HSE06 run on tetragonal ZnLiFrPo2 (I-4m2, tetragonal), Bi(Po), 1 out of 10 finished: a-axis lattice constant = 4.606 Å, cell parameter along the c axis = 16.50 Å, mean dopant-site bond length (CN = 4) = 2.878 Å, relative change in mean atomic volume = 0.177 %
r²SCAN run on Ba2OTe (P4/nmm), Sb substituting for Te, 12.5% Sb finished: a-axis lattice constant = 5.088 Å, cell parameter along the c axis = 10.01 Å, mean dopant-site bond length (CN = 14) = 3.886 Å, relative change in mean atomic volume = 0.232 %
r²SCAN run on orthorhombic ZnPd4Sr2P3 (C222, orthorhombic), Au(Pd) (site 1 of 3), 1 out of 12 finished: a-axis lattice constant = 6.077 Å, b-axis length = 6.083 Å, cell parameter along the c axis = 9.945 Å, mean dopant-site bond length (CN = 4) = 2.583 Å, relative change in mean atomic volume = 0.853 %
r²SCAN run on orthorhombic Mo13Ta3 (Amm2, orthorhombic) finished: a-axis lattice constant = 8.974 Å, b-axis length = 6.364 Å, cell parameter along the c axis = 8.973 Å
r²SCAN run on Hf4Zr2C5 (R-3m), Nb substituting for Hf (site 1 of 2), 1 in 12 finished: a-axis lattice constant = 3.628 Å, cell parameter along the c axis = 42.26 Å, mean dopant-site bond length (CN = 4) = 2.116 Å, relative change in mean atomic volume = -0.670 %
r²SCAN run on Hf5ZrC3N3 (Amm2) finished: a-axis lattice constant = 4.591 Å, b-axis length = 4.591 Å, cell parameter along the c axis = 13.81 Å
GGA-PBEsol run on GaAl3P2As2 (P-4m2) finished: a-axis lattice constant = 3.938 Å, cell parameter along the c axis = 11.13 Å
r²SCAN run on tetragonal Ga2ScY2 (P4/mbm, tetragonal), Sn(Ga), 1 out of 12 finished: a-axis lattice constant = 7.512 Å, cell parameter along the c axis = 4.270 Å, average nearest-neighbor distance at the doped site = 2.699 Å, relative change in mean atomic volume = 1.093 %
r²SCAN run on Ba3W2O9 (R-3c) finished: a-axis lattice constant = 10.16 Å, cell parameter along the c axis = 13.99 Å; vs experiment: a = 10.14, c = 13.973 Å (Cs3Tl2Cl9 type, neutron powder diffraction)
HSE06 run on MgCd4O5 (I4/mmm) finished: a-axis lattice constant = 3.279 Å, cell parameter along the c axis = 23.12 Å, density = 7.400 g/cm^3, mean nearest-neighbor separation = 2.239 Å, shortest interatomic distance = 2.137 Å
GGA-PBEsol run on orthorhombic ordered In0.5Ga0.5As0.5Sb0.5 (I2_12_12_1, orthorhombic) finished: a-axis lattice constant = 6.101 Å, b-axis length = 6.105 Å, cell parameter along the c axis = 12.14 Å
r²SCAN run on hexagonal InNiNb4C2 (P-6m2, hexagonal) finished: a-axis lattice constant = 3.140 Å, cell parameter along the c axis = 13.64 Å
r2SCAN+D3(BJ) run on monoclinic ordered W0.25Mo0.75S0.5Te1.5 (Pm, monoclinic) finished: a-axis lattice constant = 6.197 Å, b-axis length = 3.393 Å, cell parameter along the c axis = 13.63 Å
r²SCAN run on monoclinic CdAg4Ge2S7 (Cc, monoclinic), Sn(Ge) (site 2 of 2), 1 out of 4 finished: a-axis lattice constant = 17.69 Å, b-axis length = 6.899 Å, cell parameter along the c axis = 10.62 Å, mean dopant-site bond length (CN = 4) = 2.417 Å, relative change in mean atomic volume = 1.923 %
r²SCAN run on rhombohedral ordered Hg0.25Zn0.75Se0.25Te0.75 (R3m, rhombohedral), Al(Hg) (site 2 of 2), Al doping level: 25% finished: a-axis lattice constant = 4.307 Å, cell parameter along the c axis = 85.42 Å, mean dopant-site bond length (CN = 4) = 2.681 Å, relative change in mean atomic volume = -0.365 %
HSE06 run on rhombohedral SnRaF6 (R-3, rhombohedral) finished: a-axis lattice constant = 7.660 Å, cell parameter along the c axis = 7.615 Å